First-principles data

the reaction HCOOH* → HCOO* + H* on Rh(111) precovered with 4.0 C per nm², 1.01 nm² cell / harmonic transition-state theory on r²SCAN+rVV10//rev-vdW-DF2 (remark: the same calculation in rev-vdW-DF2 missed its lab check on clean surfaces' barriers; the slab's lower magnetic state isn't used) / log10 of the forward rate constant in s⁻¹ at 200 °C 7.1 / log10 of the forward rate constant in s⁻¹ at 300 °C 8.0 / log10 of the forward rate constant in s⁻¹ at 400 °C 8.8 / base-10 logarithm of the per-site reverse rate constant in s⁻¹ at 300 °C and unit coverages 5.1
SbO2F → SbOF + O (gas phase) / r²SCAN-D4//ωB97X-D3(BJ) (remark: not checked against measurements) / bond dissociation energy (BDE) at 0 K 2.23 eV
AlMeCl2 adsorbed on Ir(111), with a quarter layer of O in fcc hollows (2×2), coverage 0.98 per nm², reacted: split into AlCl2 (on Ir and O) and CH3 (on O), 1 Al-C bond opened / rev-vdW-DF2 (remark: not checked against measurements; counts from the monomer, though the vapour can be largely dimers; other products may be lower) / energy of reactive adsorption from the gas phase, negative for exothermic adsorption -2.89 eV
gas-phase insertion Pt(MeCp)(CH3)3 + SiH2 → Pt(SiH2CH3)(MeCp)(CH3)2 / transition-state theory with Eckart tunneling on ωB97M-V//ωB97X-D3(BJ) (remark: this method missed its lab check on rates; a lower saddle may exist; may be far slower at low pressure) / log10 of the per-collision reaction probability at 100 °C in the high-pressure limit -8.1 / log10 of the per-collision reaction probability at 200 °C in the high-pressure limit -7.6 / log10 of the per-collision reaction probability at 300 °C in the high-pressure limit -7.2 / log10 of the per-collision reaction probability at 400 °C in the high-pressure limit -6.9
gas-phase formation of MoH(O)2F and SiH3SiH2F from MoO2F2 and Si2H6 via ligand exchange / ωB97M-V//ωB97X-D3(BJ) (remark: not checked against measurements) / ΔH of reaction at 298 K 4.1 kJ/mol / free enthalpy of reaction Δ_rG at 100 °C and 1 bar -4.6 kJ/mol / free enthalpy of reaction Δ_rG at 200 °C and 1 bar -6.6 kJ/mol / free enthalpy of reaction Δ_rG at 300 °C and 1 bar -8.6 kJ/mol / free enthalpy of reaction Δ_rG at 400 °C and 1 bar -10.6 kJ/mol
gas-phase ion-pair formation e⁻ + BMe2(OH2) → BMe(OH2)⁺ + CH3⁻ + e⁻ / B2GP-PLYP-D3(BJ)//ωB97X-D3(BJ) (remark: not checked against measurements) / thermodynamic threshold (T = 0 K) 9.55 eV
single-layer SnS with the SnS structure, at +2% strain along the zigzag axis with the other axis held, uniform polarization reversal at fixed lattice / HSE06 on r²SCAN+rVV10 geometries (remark: not checked against measurements; not at this method's own saddle) / FE switching barrier height 85.48 meV per 4-atom cell
amorphous InGaZnO4 with a low mass density of 5.53 g cm⁻³, O atom (bonded to 1 In, 2 Ga and 1 Zn; 3.83 Å from the defect) at interstitial H (charge +1; as a hydroxyl; nearest metals In at 2.6 Å, In at 2.6 Å, Zn at 2.8 Å, Ga at 3.0 Å and Ga at 3.0 Å) / r²SCAN (remark: not checked against measurements; a learned potential made the glass; without the cell's charged background, about 0.2 eV higher per unit of positive charge; with the core hole its sign may differ) / initial-state chemical shift of the O 1s binding energy from its mean in the defect-free film 0.40 eV / O 1s binding energy shift in the initial-state approximation, relative to the same atom without the defect 0.06 eV
lone titanium (Ti) atom on free-standing monolayer h-BN with a six-atom vacancy cluster forming one ring / HSE06+rVV10 on r²SCAN+rVV10 geometries (remark: the same calculation in r2SCAN+rVV10 missed its lab check) / −ΔE_ads at the most stable site, relative to the free atom 6.48 eV / relative energy of the deepest site (zero: adatom on pristine sheet) -5.78 eV
an isolated pair of neutral Fe and La atoms, lowest electronic state found, classical scattering by the repulsive part of the potential, La striking Fe at rest, by laboratory energy / scalar-relativistic r²SCAN (remark: not checked against measurements) / S_n at 349 eV 563 eV Å² / S_n at 1046 eV 1130 eV Å² / S_n at 3487 eV 2150 eV Å² / S_n at 10462 eV 3440 eV Å²
titanium on the indium site with added hydrogen near the interface of a-Al2O3 on a-In3GaZn2O8, depth in a-In3GaZn2O8 = 2.3 Å, relative to interface 1 / r²SCAN (remark: one site in one model; not checked against measurements) / binding energy (positive if bound) relative to interstitial H 5.3 Å into the amorphous In3GaZn2O8, Fermi level at the VBM of amorphous In3GaZn2O8 -0.53 eV / binding energy (positive if bound) relative to interstitial H 5.3 Å into the amorphous In3GaZn2O8, Fermi level at mid-gap of amorphous In3GaZn2O8 -0.53 eV / binding energy (positive if bound) relative to interstitial H 5.3 Å into the amorphous In3GaZn2O8, Fermi level at the CBM of amorphous In3GaZn2O8 -0.53 eV
Ti(NH3)Cl4 adsorbed on N/Ti-terminated TiN(100) / r²SCAN+rVV10//rev-vdW-DF2 (remark: the same calculation in rev-vdW-DF2 missed its lab check) / formation energy (reference phases: Ti(s), HCl(g), NH3(g), H2(g)) -10.53 eV